DFT results

We ran LDA on CoNi2Ge [P4/mmm] and found that its magnetocrystalline anisotropy per volume (positive for an easy axis) is 0.423 MJ/m³, its orbital moment of the most magnetic element is 0.026 μB, its Poisson's ratio (Hill average) is 0.300, its longitudinal speed of sound in a polycrystal is 6.337 km/s, its transverse speed of sound in a polycrystal is 3.389 km/s and its elastic Debye temperature is 513.8 K.